Computed values

* monoclinic ZrO₂(1̄11) hydroxylated to 4.5 bridged OH groups/nm², C atom (in C6H4N3; bonded to N and 2 C; one of 2 alike) of reacted benzotriazole (split into C6H4N3 (on Zr) and H (on O)), coverage 0.75 per nm²: HSE06 ΔSCF on r²SCAN+rVV10 geometries (remark: not checked against measurements; other products may be lower) core-level C 1s binding-energy shift (relative to C bonded to N and 2 C in gaseous benzotriazole, 1.36, 1.39 and 1.41 Å from its heavy neighbours) -1.58 eV
* interstitial C at the (8 9̄ 1 12)/(3 2 5̄ 1̄8) asymmetric grain boundary (64°) of hcp Ru, site ranked 32 of 106 from the most stable by a learned potential, 0.8 solute atoms per nm²: RPBE (remark: not checked against measurements) energy of segregation from the most favorable bulk Ru site (negative for exothermic segregation) -0.83 eV